First-principles data

Q: What does LAK on r2SCAN geometries give for an In atom (bonded to 5 O; 3.55 Å from the defect) at an O vacancy holding one H (charge +1; as H on metal; the missing O was bonded to 2 In and 1 Ga; nearest metals In at 1.9 Å, Ga at 2.0 Å, In at 2.5 Å, In at 3.4 Å and In at 3.4 Å) in amorphous ternary oxide containing indium and gallium in a mole ratio of 2 to 1 (remark: such values missed their lab check, which had only other elements; a learned potential made the glass)?
A: The ¹¹⁵In nuclear quadrupole coupling constant (C_Q) is 331 MHz.